Simulation summary

rev-vdW-DF2 predicts that Si$_{2}$H$_{6}$ coadsorbed with acac on Ir(211) (acac preadsorbed at 1.6 nm⁻²) (1.82 nm² cell, acac: acetylacetonate) (remark: it may split as it lands; the layer has a lower arrangement that the search missed) has a net charge of the adsorbed species by Bader analysis of 0.00 e, a work-function difference between the surface with and without the adsorbate of 0.27 eV and a highest harmonic vibrational frequency of the adsorbate of 2174 1/cm.
r²SCAN+rVV10 gives CO$_{2}$ adsorbed on the clean Pd(111) surface (non-dissociative adsorption, θ = 0.95 nm⁻²) a net charge of the adsorbed species by Bader partitioning of -0.04 e and a ΔΦ$_{ads}$ of -0.14 eV.
rev-vdW-DF2 predicts that Rh(MeCp)(chd) adsorbed on Rh(111) precovered with 7.6 CO per nm² (1.57 nm² cell, chd: 1,3-cyclohexadiene) has a net charge of the adsorbed species by Bader analysis of 0.63 e, a work-function difference between the surface with and without the adsorbate of -1.85 eV and a highest harmonic vibrational frequency of the adsorbate of 3118 1/cm.
rev-vdW-DF2 predicts that adsorbed SiN(CH$_{3}$)$_{2}$ on the mixed Ru/Si-terminated (110) surface of CsCl-type RuSi with a precoverage of 14.4 Si atoms per nm² (slab area 0.97 × 10⁻¹⁴ cm² per cell) (remark: the surface itself rearranges) has a net charge of the adsorbed species by Bader analysis of 0.32 e, a work-function difference between the surface with and without the adsorbate of -0.46 eV and a highest harmonic vibrational frequency of the adsorbate of 2993 1/cm.
rev-vdW-DF2 predicts that SiHCl2 adsorbed on Ni-terminated δ-Ni2Si(100) (axes b < a < c) precovered with 5.7 CO per nm² (1.05 nm² cell) (remark: the layer rearranges into a higher form than its reference, and a lower one may exist) has a net charge of the adsorbed species by Bader analysis of 0.02 e, a work-function difference between the surface with and without the adsorbate of -0.01 eV and a highest harmonic vibrational frequency of the adsorbate of 2178 1/cm.
rev-vdW-DF2 predicts that atomic P adsorbate/Cu(111) system has a net charge of the adsorbed species by Bader analysis of -0.24 e, a ΔΦ$_{ads}$ at an area of 0.9 nm² per adsorbate of 0.18 eV and a highest harmonic vibrational frequency of the adsorbate of 317 1/cm.
rev-vdW-DF2 gives CH$_{3}$OH* on Mo(321) with C5H5 preadsorbed at 2.4 nm⁻² (slab area 1.67 × 10⁻¹⁴ cm² per cell) (remark: the layer has a lower arrangement that the search missed) a net charge of the adsorbed species by Bader analysis of -0.10 e, a work-function difference between the surface with and without the adsorbate of -0.22 eV and a highest harmonic vibrational frequency of the adsorbate of 3032 1/cm.
r²SCAN+rVV10 gives aniline adsorbed on bare α-Al2O3(1-102) (non-dissociative adsorption, θ = 0.82 nm⁻²) a net charge of the adsorbed species by Bader partitioning of 0.00 e and a shift in the local vacuum level above the surface upon adsorption of -0.77 eV.
r²SCAN+rVV10 predicts that WF6 adsorbed on bare diamond(100), with symmetric dimers (2×1) (coverage 0.99 per nm², intact) (remark: a lower magnetic state wasn't used; at best metastable, as a reacted form is lower in r2SCAN+rVV10) has a net charge of the adsorbed species by Bader partitioning of -0.07 e and a shift in the local vacuum level above the surface upon adsorption of -0.02 eV.
rev-vdW-DF2 predicts that SiHCl$_{2}$ adsorbed on the Si-terminated (110) face of Mo$_{3}$Si after preadsorption of 3.7 PF$_{3}$ species per nm² (slab area 1.35 × 10⁻¹⁴ cm² per cell) has a net charge of the adsorbed species by Bader analysis of -0.29 e, a work-function difference between the surface with and without the adsorbate of 0.09 eV and a highest harmonic vibrational frequency of the adsorbate of 1665 1/cm.
rev-vdW-DF2 gives SiH$_{3}$CH$_{3}$ on the Si-terminated (112) surface of tetragonal WSi$_{2}$ bearing 4.8 CH$_{3}$ species per nm² (slab area 1.24 × 10⁻¹⁴ cm² per cell) a net charge of the adsorbed species by Bader analysis of 0.00 e, a work-function difference between the surface with and without the adsorbate of -0.09 eV and a highest harmonic vibrational frequency of the adsorbate of 3029 1/cm.
r²SCAN+rVV10 gives MoO$_{2}$Cl$_{2}$ on fluorinated MgO(111) whose bridging F density is 13.1 nm⁻² (non-dissociative adsorption, θ = 1.09 nm⁻²) a net charge of the adsorbed species by Bader partitioning of 0.02 e and a shift in the local vacuum level above the surface upon adsorption of 0.21 eV.
r²SCAN+rVV10 gives hexafluoroacetylacetone (enol) adsorbed on aminated monoclinic HfO2(001), with 3.8 bridging NH2 and 3.8 bridging OH per nm² (non-dissociative adsorption, θ = 0.95 nm⁻²) (remark: the surface is metastable, as it has a lower form; at best metastable, as a reacted form is lower in r2SCAN+rVV10; a bond of the surface opens) a net charge of the adsorbed species by Bader partitioning of -0.43 e and a shift in the local vacuum level above the surface upon adsorption of 1.09 eV.
rev-vdW-DF2 predicts that H2 adsorbed on Al/Sc-terminated Al3Sc(111) precovered with 6.0 I per nm² (1.16 nm² cell) has a net charge of the adsorbed species by Bader analysis of -0.01 e, a work-function difference between the surface with and without the adsorbate of 0.00 eV and a highest harmonic vibrational frequency of the adsorbate of 4276 1/cm.
r²SCAN+rVV10 gives WF$_{6}$ adsorbed at the bare (110) facet of GaP (non-dissociative adsorption, θ = 0.80 nm⁻²) a net charge of the adsorbed species by Bader partitioning of -0.50 e and a shift in the local vacuum level above the surface upon adsorption of 0.38 eV.
rev-vdW-DF2 predicts that SiH$_{4}$ coadsorbed with acac on Ru(10-15) (acac preadsorbed at 1.8 nm⁻²) (1.69 nm² cell, acac: acetylacetonate) (remark: an adsorbed state may be short-lived; it may split as it lands) has a net charge of the adsorbed species by Bader analysis of 0.10 e, a work-function difference between the surface with and without the adsorbate of 0.25 eV and a highest harmonic vibrational frequency of the adsorbate of 2151 1/cm.
rev-vdW-DF2 predicts that SiFN(CH$_{3}$)$_{2}$ on a C54 TiSi$_{2}$(131) surface terminated by both Si and Ti atoms (indexed with a < b < c) has a net charge of the adsorbed species by Bader analysis of -0.45 e, a ΔΦ$_{ads}$ at an area of 1.11 nm² per adsorbate of -0.43 eV and a highest harmonic vibrational frequency of the adsorbate of 3012 1/cm.
rev-vdW-DF2 predicts that NiH(tmeda)Cl adsorbed on Al-terminated NiAl(100) (tmeda: tetramethylethylenediamine) has a net charge of the adsorbed species by Bader analysis of -2.27 e, a ΔΦ$_{ads}$ at an area of 1.49 nm² per adsorbate of -1.09 eV and a highest harmonic vibrational frequency of the adsorbate of 3062 1/cm.
r²SCAN+rVV10 gives SiMe3(NMe2) adsorbed on InP(100)-(2×2), ending in P dimers with one H each (coverage 0.72 per nm², intact) a net charge of the adsorbed species by Bader partitioning of 0.01 e and a shift in the local vacuum level above the surface upon adsorption of -0.37 eV.
r²SCAN+rVV10 gives pyridine adsorbed on hydroxylated monoclinic ZrO2(001), with 7.5 bridging OH per nm² (non-dissociative adsorption, θ = 0.93 nm⁻²) a net charge of the adsorbed species by Bader partitioning of 0.06 e and a shift in the local vacuum level above the surface upon adsorption of -1.11 eV.
rev-vdW-DF2 predicts that SiH$_{3}$Cl(ads) on (Co,Si)-terminated CoSi(100) with Cl preadsorbed at 8.5 nm⁻² (slab area 1.17 × 10⁻¹⁴ cm² per cell) (remark: the surface itself rearranges; an adsorbed state may be short-lived) has a net charge of the adsorbed species by Bader analysis of 0.01 e, a work-function difference between the surface with and without the adsorbate of -0.03 eV and a highest harmonic vibrational frequency of the adsorbate of 2204 1/cm.
r²SCAN+rVV10 gives HCOOH adsorbed on the hydroxylated (110) surface of rutile SnO$_{2}$ carrying 4.7 terminal and 4.7 bridging OH per nm² (non-dissociative adsorption, θ = 0.78 nm⁻²) a net charge of the adsorbed species by Bader partitioning of -0.03 e and a shift in the local vacuum level above the surface upon adsorption of -0.11 eV.
rev-vdW-DF2 gives adsorbed Ru(CH$_{3}$C(CH$_{2}$)CH$_{3}$)Cl$_{3}$ on the aluminum/ruthenium-terminated (110) surface of RuAl a net charge of the adsorbed species by Bader analysis of -1.48 e, a ΔΦ$_{ads}$ at an area of 1.01 nm² per adsorbate of -0.25 eV and a highest harmonic vibrational frequency of the adsorbate of 3024 1/cm.
r²SCAN+rVV10 predicts that iPrOH adsorbed on bare Si0.5Ge0.5(100), with buckled dimers (p(2×2)) (non-dissociative adsorption, θ = 0.82 nm⁻²) (remark: one random arrangement of the alloy) has a net charge of the adsorbed species by Bader partitioning of -0.08 e and a shift in the local vacuum level above the surface upon adsorption of -0.77 eV.
rev-vdW-DF2 predicts that adsorbed Pt(PF$_{3}$) on Pt(111) has a net charge of the adsorbed species by Bader analysis of 0.08 e, a ΔΦ$_{ads}$ at an area of 1.29 nm² per adsorbate of -0.19 eV and a highest harmonic vibrational frequency of the adsorbate of 851 1/cm.
r²SCAN+rVV10 predicts that CF$_{2}$ on pristine β-Mo$_{2}$N-type tetragonal W$_{2}$N(001) (non-dissociative adsorption, θ = 0.68 nm⁻²) (remark: the surface is metastable, as it has a lower form; at best metastable, as a reacted form is lower in r2SCAN+rVV10) has a net charge of the adsorbed species by Bader partitioning of -0.50 e and a ΔΦ$_{ads}$ of 0.14 eV.
r²SCAN+rVV10 gives NF$_{3}$ adsorption on fluorinated bixbyite Y$_{2}$O$_{3}$(111), bridging F coverage 3.1 nm⁻² (non-dissociative adsorption, θ = 0.52 nm⁻²) (remark: at best metastable, as a reacted form is lower in r2SCAN+rVV10) a net charge of the adsorbed species by Bader partitioning of -0.02 e and a shift in the local vacuum level above the surface upon adsorption of -0.12 eV.
r²SCAN+rVV10 gives Ta(NMe2)5 adsorbed on bare Al(111) (coverage 0.91 per nm², intact) (remark: some Bader basins are ill defined) a net charge of the adsorbed species by Bader partitioning of -0.07 e.
rev-vdW-DF2 predicts that AlH(CH$_{3}$)(ads) on (Al,Co)-terminated CoAl(110) with Cl preadsorbed at 6.6 nm⁻² (slab area 0.91 × 10⁻¹⁴ cm² per cell) (remark: a bond is so stretched that an adsorbate may be little more than its pieces; an adsorbed state may be short-lived) has a net charge of the adsorbed species by Bader analysis of 1.10 e, a work-function difference between the surface with and without the adsorbate of -0.07 eV and a highest harmonic vibrational frequency of the adsorbate of 3011 1/cm.
r²SCAN+rVV10 gives SiH2Cl2 adsorbed on bare anatase TiO2(001) (coverage 0.78 per nm², intact) (remark: partly dissociated, with a bond stretched by over 18%; the real surface's reconstruction is left out; the surface is metastable, as it has a lower form; at best metastable, as a reacted form is lower in r2SCAN+rVV10) a net charge of the adsorbed species by Bader partitioning of 0.20 e and a shift in the local vacuum level above the surface upon adsorption of 0.51 eV.
rev-vdW-DF2 predicts that TaBr$_{5}$ adsorbed on Ta-precovered (17.9 nm⁻²) Al-terminated Al$_{3}$Ta(110) (slab area 1.4 × 10⁻¹⁴ cm² per cell) (remark: an adsorbed state may be short-lived; it may split as it lands) has a net charge of the adsorbed species by Bader analysis of -1.71 e, a work-function difference between the surface with and without the adsorbate of 0.57 eV and a highest harmonic vibrational frequency of the adsorbate of 185 1/cm.
r²SCAN+rVV10 predicts that enol-Hacac adsorbed on clean IrO$_{2}$(110) (non-dissociative adsorption, θ = 0.83 nm⁻²) (remark: the thin slab distorts; at best metastable, as a reacted form is lower in r2SCAN+rVV10) has a net charge of the adsorbed species by Bader partitioning of 0.42 e and a ΔΦ$_{ads}$ of -0.89 eV.